boron interstitial near the heterointerface of an amorphous SiO2 film on amorphous InGaZnO4, 0.6 Å into the amorphous SiO2 from interface 2, bonded to 3 O at charge +3, bonded to 3 O at charge +1 | HISS (remark: one site in one model; a metastable level in HSE06; not converged with the cell's size; the same calculation in HSE06 missed its lab check) | transition level above valence band of amorphous InGaZnO4 (+2/+1) 2.34 eV